First-principles data

compound; case; functional; remark; change in the ferromagnetic slab's spin moment on coating [μB per molecule]
adsorbate-free Ni(111) surface; ordered monolayer of the carboxylic acid C13H23F3O2 (R-COOH → RCOO* + ½ H2, R = 12,12,12-trifluorododecyl), 1-molecule cell, 3.21 molecules/nm²; optB88-vdW on rev-vdW-DF2 geometries; "not checked against measurements; uncertain by about 0.2 μB"; 0.1
adsorbate-free Co(0001) surface; ordered monolayer of the thiol C11H22S (R-SH → RS* + ½ H2, R = undec-10-enyl), 1-molecule cell, 4.76 molecules/nm²; rev-vdW-DF2; "not checked against measurements; uncertain by about 0.2 μB"; -0.7